DFT results

1. Si vacancy plus 4 H near the interface of SiO2 on Si0.75Ge0.25(001) pseudomorphic to Si, 3.5 angstroms inside the Si0.75Ge0.25 from interface 1: HSE06 (remark: one site in one model; a nearby site is lower; a lower state of another sort isn't counted; not checked against measurements) binding energy (positive if bound) relative to 4 separate atoms of interstitial H 8.3 Å into the Si0.75Ge0.25 (Fermi level at the CBM of Si0.75Ge0.25) 6.63 eV